Formula; Space group; Method; Remark; Highest zone-center phonon [cm⁻¹]
HfZnO3; R3c; PET-OMat-S (machine-learned potential); without LO-TO splitting; 736
NaLi2Rh3Te6; R-3; PBEsol; without LO-TO splitting; 223
ordered Sr0.5Ca0.5Ti2O5; P1; MACE-MPA-0 (machine-learned potential); without LO-TO splitting; 862
Ag5PdSn2; R3m; PET-OMat-S (machine-learned potential); without LO-TO splitting; 135
MgCuLuAs2; P3m1; PBEsol; without LO-TO splitting; 319
Pd2PtAl5; I4/mmm; HISS; without LO-TO splitting; 359
Ti2Fe2Rh2SiAl; P-4m2; PET-OMat-S (machine-learned potential); without LO-TO splitting; 410
MgTi3; Pm-3m; EAM (force field); without LO-TO splitting; 341